Computed values

crystal; space group; system; functional; remark; result
dimethylaminosilane on a bare ZrN(100) slab; -; not dissociated, surface concentration 0.73E14 cm-2; rev-vdW-DF2; the same calculation in r2SCAN+rVV10 missed its lab check; energy of adsorption, negative when adsorption is favorable -1.88 eV
MoO2Cl2/monolayer MoSe2, freestanding; -; not dissociated, surface concentration 0.66E14 cm-2; rev-vdW-DF2//r²SCAN+rVV10; not checked against measurements; energy of adsorption, negative when adsorption is favorable -0.37 eV
TiBr4* on Al3Ti(110) (Al-terminated) with 17.1 H per nm² pre-adsorbed; -; 1.4 nm² of surface per periodic cell; RPBE//rev-vdW-DF2; "the same calculation in rev-vdW-DF2 missed its lab check on clean surfaces; the program warned about an electronic state; the search may have missed a lower arrangement of the layer; it binds differently on the clean surface"; change in E_ads with respect to the pristine surface (positive = less strongly bound) 0.77 eV
a-InGaZnO4 (cooling rate 3 K/ps); -; hydroxyl's O at interstitial H (charge +1); r²SCAN with half a core hole; "such values missed their lab check; a learned potential made the glass; some sites include a lasting rearrangement of the glass"; "O K-edge XAS centroid (528–548 eV, 1 eV broadening, calibrated to the measured ZnO peak), averaged over the 3 sites bonded to 1 In and 1 Zn 539.98 eV; O K-edge XAS centroid (528–548 eV, 1 eV broadening, calibrated to the measured ZnO peak), averaged over the 4 sites bonded to 1 In and 2 Zn 540.13 eV; O K-edge XANES onset energy shift with respect to the same atom in the defect-free host, 33-site average 1.89 eV; O K-edge absorption onset shift relative to the same atom without the defect, minimum over 33 sites 1.30 eV; change in onset energy of an atom's O K-edge absorption on introducing the defect, highest of 33 sites 2.69 eV; 1σ scatter of the energy shift of the O K-edge XAS onset over 33 sites 0.34 eV"
SiH3SiHSiH3* on TaSi2(10-12) (Si-terminated) with 6.5 I per nm² pre-adsorbed; -; 1.53 nm² of surface per periodic cell; RPBE//rev-vdW-DF2; "the same calculation in rev-vdW-DF2 missed its lab check on clean surfaces; the surface itself rearranges; the layer rearranges into a higher form than its reference, and a lower one may exist; an adsorbate has partly split; the search may have missed a lower arrangement of the layer"; formation energy relative to SiH4(g) and H2(g) 2.36 eV
monoclinic HfO2; P21/c; Nb on Hf's site next to interstitial N, charge +1, spin 1/2, about C1 symmetry, nucleus: O with 2 Hf at 2.06 Å and 1 Nb at 2.10 Å, 2.6 Å from the atom with the most spin; r²SCAN on HSE06 geometries; this charge is never the stable one; "e²qQ/h for ¹⁷O -1.47 MHz; spin density integrated over the atom's Voronoi cell 0.030 electrons"
InP; F-43m; P recoil, PKA bonded to 4 In, 144-atom supercell, T = 0 K, recoil about 3° off [-1-1-1] and 3° from the direction to a bonded neighbor, impact parameter 0.1 Å with the In atom 2.5 Å ahead, single trajectory at a PKA energy of 17.2 eV; HSE06 on r²SCAN geometries; not checked against measurements; stored energy E_stored of the displacement damage after structural relaxation 5.64 eV
initially unpassivated palladium (111) surface with bromine adsorbed to an areal density of 7.6 atoms/nm²; -; removal of one surface atom as Pd(g), simulation cell with a 0.79 nm² cross-section parallel to the surface; rev-vdW-DF2//r²SCAN+rVV10; "not checked against measurements; a rebuilt layer, which a real surface needn't reach; an upper bound; its electronic state is in doubt; r2SCAN+rVV10's magnetism here may be an artefact"; energy of removal at the most favourable site found, using surface ligands where any are needed 4.28 eV
gaseous MnCp(CO)2(N2); -; name: dicarbonyl(cyclopentadienyl)(dinitrogen)manganese; r²SCAN-D4//ωB97X-D3(BJ); "not checked against measurements; the double hybrid and the other functionals disagree"; "first adiabatic ionization energy 7.52 eV; adiabatic electron affinity (AEA) with the anion as a loose complex of fragments 0.44 eV"
CC(O)CHC(CF2)O* → CCCHC(CF2)O* + O* on Al/Cu-terminated θ-CuAl2(101); -; -; harmonic transition-state theory on optB88-vdW//rev-vdW-DF2; the same calculation in rev-vdW-DF2 missed its lab check on barriers; "200 °C forward rate constant, log10(k/s⁻¹) 6.3; 300 °C forward rate constant, log10(k/s⁻¹) 7.6; 400 °C forward rate constant, log10(k/s⁻¹) 8.6; log₁₀(k_−1/s⁻¹), reverse step, per site with θ = 1 for each reacting adsorbate, T = 300 °C -3.8"
Pca2₁ Hf0.5Zr0.5O2 with 3.12% Sr on cation sites, compensated by vacancies on 1.56% of O sites; -; (001) film, -3% biaxial strain, one Zr16Hf15SrO63 SQS, lowest-barrier unconstrained switching path found, 32 f.u.; DFT (PBEsol); "not checked against measurements; the path passes a structure below both polar states"; barrier height for polarization switching 23.9 meV per formula unit
AlN(0001), with three F for every four top Al atoms; -; "surface Al atom (bonded to 3 N; 1.8 Å below the adsorbate-free surface's top heavy atom) beside intact adsorbed EtSH, coverage 1.00 per nm²"; r²SCAN on r²SCAN+rVV10 geometries; "the slab has an unscreened polarization field; a bond of the surface opens"; "Al Bader charge (ground state) 2.39 e; Al Bader charge (core-hole state, incl. hole charge) 2.59 e"
β-Ga2O3; -; H_i–C_O, O sublattice position coordinated by 3 Ga atoms, mean separation 1.91 Å, total spin magnetization 1 μB (charge state 0), 0 μB (charge state -1); HISS; "one charge is never the lowest (negative U); such values missed their lab check"; "relaxation energy in charge state 0, from the equilibrium geometry of charge state -1 1.23 eV; electron–phonon coupling strength (Huang–Rhys factor) in charge state 0, from the geometry of charge state -1 29; effective mode energy in charge state 0, one-dimensional 0/-1 configuration coordinate 37 meV; relaxation energy in charge state -1, from the equilibrium geometry of charge state 0 1.29 eV; electron–phonon coupling strength (Huang–Rhys factor) in charge state -1, from the geometry of charge state 0 29; effective mode energy in charge state -1, one-dimensional 0/-1 configuration coordinate 39 meV"
otherwise H-covered diamond(110) surface; -; "reaction CH3* → CH2* + H* (decomposition of an adsorbed fragment; the group's H moves to a surface C atom that is bonded to its site) at two bonded surface atoms (C-CH3 and bare C), calculated in a cell of 1.07 square nanometers"; r²SCAN+rVV10; -; equilibrium length of the product's newly created H-C bond 1.09 angstrom
H transfer from adsorbed MoH2 to the Mo/Si-terminated tetragonal MoSi2(110) surface to give MoH* and H*; -; -; rev-vdW-DF2; this method puts whole depositions too far uphill; reaction energy relative to isolated adsorbed species, without coadsorbate interactions 0.77 eV
unsupported (110) thin film of I41/amd anatase TiO2 with a thickness of 12 metal-atom layers; -; H2O uptake: 3 per 25 Å² per face; HSE06 on r²SCAN+rVV10 geometries; "not checked against measurements; some molecules are loosely bound and turn easily; sensitive to the arrangement of H; the k-mesh can miss a band edge"; "E_EA from the bulk CB edge on the high-vacuum-level side of the film 3.28 eV; bulk-referenced electron affinity (lower-vacuum-level side) 3.22 eV"
a-ZrO2-coated a-Al2O3; -; "Zr atom (bonded to 5 O at 2.01 to 2.12 Å; 3.6 Å from the defect's centre; 0.8 Å into the amorphous ZrO2 from the interface) at an O vacancy (charge +2; 4.1 Å into the amorphous ZrO2 from the interface) in a stack"; HSE06 ΔSCF; "atoms' shifts narrowly missed their lab check; one small model of the interface; includes a wider rearrangement of the stack"; Zr 3d BE shift (reference: mean peak position inside the amorphous ZrO2, defect absent) 0.66 eV
amorphous indium-gallium oxide (3:1 In:Ga); -; "Ga atom (with a share of the trapped electrons; neighbours O at 1.84, 1.94 and 1.95 Å; nearest metal Ga at 2.56 Å; 1.67 Å from the defect) at an O vacancy (charge 0; the missing O was bonded to 2 In and 2 Ga; nearest metals Ga at 1.5 Å, Ga at 1.7 Å, In at 2.5 Å, In at 2.7 Å and In at 3.6 Å)"; HSE06 ΔSCF on r²SCAN geometries; "not checked against measurements; a learned potential made the glass"; gallium 2p core-level binding energy minus its mean value in the film without defects -0.52 eV
ZrSiO4; I4_1/amd; La_Zr, net magnetization 1 μB (q = 0), 0 μB (q = -1); DD-r²SCAN; such values missed their lab check; photoluminescence linewidth at 0 K for recombination of a conduction-band electron with the defect in charge state 0 0.68 eV
Cr interstitial in a-Si3N4; -; E_F = E_g/2 above the VBM; DD-PBE0 on r²SCAN geometries; "not checked against measurements; a learned potential made the glass; no lower charge was tried; the guest binds to a flaw of the glass in some cells"; ground-state charge state 0.00 e
the reaction Si3H8* → SiH3SiHSiH3* + H* on Si-terminated IrSi(011) (axes b < a < c) precovered with 5.1 F per nm²; -; 1.57 nm² cell; harmonic transition-state theory on RPBE//rev-vdW-DF2; "a bond is so stretched that an adsorbate may be little more than its pieces; an adsorbed state may be short-lived; the saddle is mainly another motion than the bond's breaking"; log₁₀(k_−1/s⁻¹), reverse step, per site with θ = 1 for each reacting adsorbate, T = 300 °C -0.1
(111) surface of TiN with a full oxygen overlayer where the next nitrogen layer would lie and hydrogen on every third oxygen atom; -; "C atom (in a molecule with no bond to the surface; bonded to 3 H and O) of intact adsorbed MeOH, adsorbate coverage of 1.08 per nm²"; r²SCAN ΔSCF on r²SCAN+rVV10 geometries; "its lab check passed, but had no case like this; an idealized termination; the hole is probably overscreened in this small cell; a charge-transfer final state, so the main line may lie higher"; BE(C 1s) relative to the Fermi edge with single-line experimental calibration 287.50 eV
3C-SiC (F-43m) with Mg on 3.12% of the C sites (1.5×10²¹ cm⁻³); -; periodic array of neutral dopants, at the undoped r2SCAN lattice, site symmetry 3m, no spin-orbit coupling; HSE06 on r²SCAN geometries; "not checked against measurements; another form is close in energy, and other methods may prefer it; one dopant per cell can't show mixed charge states"; number of itinerant carriers in the host bands per dopant 0.00
Nb2N; P-31m; Mn on N's site, the lowest of the inequivalent sites; DFT (r2SCAN); -; "Mn Bader charge -1.32 e; local magnetic moment on Mn 0 μB; defect relaxation volume 12.5 Å3; d_min(Mn-Nb) 2.33 angstrom"
bare GaP(110); -; "etch step *GaBr2 + HBr(g) → *GaBr2-Br + H (on 1 P), where Br is shared with Ga (HBr splitting its H-Br bond; once the site has reacted with 2 HBr), 1.25 nm² cell"; r²SCAN+rVV10; -; d_Ga-Br (new bond, product) 2.43 angstrom
TS1 for cleavage of the Si–N bond of SiF3–NHSiF3 (silicon nitride cluster model) by aqueous HF; -; "3 further explicit waters, etchant at 1 mol/L, associative path; at this point: Si-F forms and 2 H transfers"; ωB97M-V/SMD//B3LYP-D4; -; "WBI of the Si–N bond to the leaving group 0.79; IAO charge on the central Si atom 2.07 e; IAO charge q(N) of the leaving atom -1.24 e; forming-bond Si–F Wiberg index 0.13"
Mo (bcc) sigma-5 (310)[001] symmetric tilt boundary containing Ar; -; A = 0.78 nm² per solute; DFT (PBEsol); only its sign in r2SCAN was checked against measurements; Rice-Wang ΔW_sep per solute, no solute migration to a better surface site after cleavage (< 0 embrittling) -6.14 eV
MnP-type NiSi (011) twin boundary with Mg in place of Ni; -; boundary loaded with 3.01 solute atoms per nm²; PBEsol + Landauer transport; "the same calculation in r2SCAN missed its lab check on pure metals' clean boundaries; the solute changed the boundary's structure; may not be converged"; "additional specific resistance due to the solute 0.17 fΩ m²; specific resistance 1.95 fΩ m²; mean electron reflection probability 52.7 %; conductance per area from the Landauer formula 0.2695 ×10¹⁵ S/m²"
amorphous In-Zn oxide (In:Zn = 1:5); -; "O atom (bonded to 4 Zn; 2.61 Å from the defect) at an O vacancy with one H 2.3 Å away (charge -1; as H on metal; the missing O was bonded to 1 In and 4 Zn; the metals nearest to the vacant site are Zn at 1.5 Å, Zn at 1.7 Å, Zn at 2.0 Å, Zn at 2.4 Å and In at 2.4 Å)"; HSE06 on r²SCAN geometries; "such values missed their lab check; a learned potential made the glass; it may ionize in a larger cell; metals trap two of the electrons, and in HSE06 such forms are almost never as stable as charge +1"; ¹⁷O NMR quadrupolar coupling parameter C_Q -2.96 MHz
Si dangling bond (backed by two O and one Si) with added Cl near the interface of SiO2 on Si(111); -; d_int = 1.4 Å (in a-SiO2, from interface #1); DFT (r2SCAN); "one site in one model; shallow levels aren't counted; a lower structure may be missing"; stable charge state throughout the Si band gap 0.00 e
clean Cu(111) surface; -; O atom (bonded to P, and to Cu of the surface) of intact adsorbed PO(OMe)3, adsorbate coverage of 1.14 per nm²; r²SCAN ΔSCF on r²SCAN+rVV10 geometries; its lab check passed, but had no case like this; BE(O 1s) relative to the Fermi edge with single-line experimental calibration 531.96 eV
OH-terminated m-ZrO2(-111) (4.5 bridging OH nm⁻²); -; "surface O atom (bonded to H and Zr, and to Hf of the adsorbate; 0.5 Å above the adsorbate-free surface's top heavy atom) beside intact adsorbed HfF4, adsorbate coverage of 0.75 per nm²"; HSE06 ΔSCF on r²SCAN+rVV10 geometries; "its lab check passed, but had no case like this; a bond of the surface opens"; "O 1s binding energy (referenced to the vacuum level of the adsorbate-free surface, calibrated to one measured line) 536.81 eV; binding energy offset of the oxygen 1s photoemission peak from the substrate's own peak 2.18 eV"